Simulation summary

crystal; system; method; remark; lower bound of log₁₀(r_A/r_B) with A = H-terminated Si(110) and B = SiO₂ at 250 °C; upper limit of log₁₀ of R(H:Si(110))/R(SiO₂) at T = 250 °C
Si(110) fully terminated by H, one per topmost Si atom, versus a-SiO₂ bearing 4.1 OH nm⁻²; initial uptake of MoOCl4 with no inhibitor, precursor at 10 Pa; transition-state theory on r2SCAN+rVV10 (no better than guessing on published processes); "this method missed its lab check on sticking probabilities; first steps on ideal surfaces, not a film's selectivity; one patch of a glass that a learned potential made; the limits are for a further step that takes 1 s or no time; the slab has a lower form; this approach missed its lab check on selectivity; uptake on H-terminated Si(110) may be too low"; -8.4; -7.2